Computed values

Al<sub>2</sub>C<sub>3</sub>Zr<sub>5</sub> (#166) (uniaxial strain ∥ [11-20]: -1.5%) was studied in DFT (r2SCAN), where its density of states within about 0.2 eV of the Fermi level equals 0.279 states/eV per atom, its energy relative to the unstrained cell equals 3.366 meV/atom and its uniaxial stress, positive in tension equals -4.331 GPa. Within DFT (PBEsol), LaSc (#123) is found to have a density of states within about 0.2 eV of the Fermi level of 1.084 states/eV per atom and a mean Fermi velocity of 3.949 10⁵ m/s. Cs<sub>3</sub>Rb (#225) was studied in PW91, where its density of states within about 0.2 eV of the Fermi level equals 0.747 states/eV per atom and its mean Fermi velocity equals 5.752 10⁵ m/s. Within LAK, Co<sub>2</sub>Mo<sub>2</sub>NiSi<sub>4</sub> (#156) (+1.5% (0001) biaxial strain) is found to have a density of states within about 0.2 eV of the Fermi level of 0.584 states/eV per atom. Al<sub>2</sub>Ge<sub>2</sub>La (#164) was studied in DFT (PBEsol), where its density of states within about 0.2 eV of the Fermi level equals 0.369 states/eV per atom. C<sub>2</sub>MnW (#38) was studied in r2SCAN+rVV10, where its density of states within about 0.2 eV of the Fermi level equals 0.399 states/eV per atom and its mean Fermi velocity equals 4.170 10⁵ m/s. Within SCAN, Ag<sub>3</sub>Co (#25) is found to have a density of states within about 0.2 eV of the Fermi level of 0.329 states/eV per atom, a mean Fermi velocity of 6.842 10⁵ m/s, a spin polarisation near the Fermi level of -28.32 % and a largest spin moment on one atom of 2.079 μB. C<sub>4</sub>NbZr<sub>3</sub> (#221) was studied in DFT (PBEsol), where its density of states within about 0.2 eV of the Fermi level equals 0.230 states/eV per atom.